DFT results

LAK predicts that K3Cl2Br (P-6m2) (P-6m2 configuration, 19% heteroatomic pairs) (remark: doubtful: it includes the strain energy of another functional's geometry) has a total energy with respect to the P-6m2 configuration with 38% unlike-atom pairs of -1.349 meV per atom.
PET-OMAD-S (machine-learned potential) gives K3ClBr2 (P-6m2) (P-6m2 order with 19% unlike pairs) a total energy with respect to the P-6m2 configuration with 38% unlike-atom pairs of 1.792 meV per atom.
MACE-MPA-0 (machine-learned potential) gives Hf3Zr5N8 (P3m1) a total energy with respect to the P-6m2 configuration with 38% unlike-atom pairs of 2.079 meV per atom.